* KSi₂As₂ (Immm, No. 71): r²SCAN+rVV10 formation energy -0.37 eV/atom
* PrNbO₄ (C2/c, No. 15): r2SCAN formation energy -3.38 eV/atom
* TiNb₁₃ReB₃₀ (P6̄m2, No. 187): r2SCAN formation energy -0.71 eV/atom
* Zr₄Ti₂In₂C₃Bi₂ (P3̄m1, No. 164): r2SCAN formation energy -0.71 eV/atom
* In₂HfO₅ (Pnma, No. 62): r2SCAN formation energy -2.47 eV/atom
* Ti₃Pt₂C₂ (R3̄m, No. 166): r2SCAN formation energy -0.89 eV/atom
* NaSnP (P6₃mc, No. 186): r²SCAN+rVV10 formation energy -0.40 eV/atom
* SrSiF (R-3m): r²SCAN+rVV10 formation energy -2.32 eV/atom
* ordered In₀.₅Al₀.₅I₂ (P2₁/m, No. 11): r²SCAN+rVV10 formation energy -0.70 eV/atom
* CoGa₂N₃ (P4̄m2, No. 115): r2SCAN formation energy -0.33 eV/atom
* Sc2TaC2Br (P63/mmc): r2SCAN formation energy -1.05 eV/atom
* PbY₁₆Ni₁₅O₅₆ (R3̄m, No. 166): r²SCAN+U formation energy -2.22 eV/atom